First-principles data

When atomic H on Co–Si-terminated CoSi(100) in the presence of 3.4 adsorbed CO per nm² (cell cross-section 1.17 nm^2) is calculated with rev-vdW-DF2, the smallest bond length between H of the adsorbate and Co of the surface is 1.68 angstrom and the smallest bond length between H of the adsorbate and Si of the surface is 1.69 angstrom.
When atomic H adsorbed on Si-terminated CoSi2(111) precovered with 1.3 iPr-amd per nm² (1.49 nm² cell, iPr-amd: N,N'-diisopropylacetamidinate) is calculated with rev-vdW-DF2, the smallest bond length between H of the adsorbate and Co of the surface is 1.60 angstrom and the smallest bond length between H of the adsorbate and Si of the surface is 1.74 angstrom.